Computed values

crystal  space group  case  functional  remark  result
Zr2PtGe2  C2/m  (100) face, 8.9 Å film  SOGGA  -  density of states within about 0.2 eV of the Fermi energy 0.712 states/eV per atom
ordered Nb2W0.5Mo2.5  P4/mmm  -  HSE06  -  density of states within about 0.2 eV of the Fermi energy 0.496 states/eV per atom
AgCu2AuSn2  Cmcm  (010) face, 6.3 Å film  PBEsol  -  density of states within about 0.2 eV of the Fermi energy 0.297 states/eV per atom
NbRh2Zn  I4/mmm  (100) face, 4.0 Å film  PBEsol  -  density of states within about 0.2 eV of the Fermi energy 1.027 states/eV per atom
Co2ZnGe  P4/mmm  (110) surface, 8.0 Å film  HISS  -  density of states within about 0.2 eV of the Fermi energy 0.300 states/eV per atom
RuRh2Pt  I-4m2  (100) surface, 7.6 Å film  TM  -  density of states within about 0.2 eV of the Fermi energy 1.732 states/eV per atom
ZrTiAg  I4mm  -  LDA  -  density of states within about 0.2 eV of the Fermi energy 0.776 states/eV per atom; average Fermi velocity 3.162 10⁵ m/s
Ba2LaRhO6  Fm-3m  (110) face, 9.0 Å film  r2SCAN  -  density of states within about 0.2 eV of the Fermi energy 0.235 states/eV per atom; spin polarization P close to the Fermi level -99.93 %; maximum site-projected spin moment 1.062 Bohr magnetons
V6Ga2C  I4/mmm  (101) face, 4.4 Å film  SG4  -  density of states within about 0.2 eV of the Fermi energy 1.319 states/eV per atom
ScTiAg4  P4/mmm  (101) face, 12.8 Å film  PBEsol  -  density of states within about 0.2 eV of the Fermi energy 0.618 states/eV per atom; spin polarization P close to the Fermi level 26.87 %; maximum site-projected spin moment 0.994 Bohr magnetons
SrZnSn2  P21/m  (010) surface, 4.5 Å film  r2SCAN+SOC  doubtful  density of states within about 0.2 eV of the Fermi energy 0.551 states/eV per atom
Mo3Ru2Ni  P-6m2  (11-20) surface, 4.1 Å film  HISS  doubtful  density of states within about 0.2 eV of the Fermi energy 0.526 states/eV per atom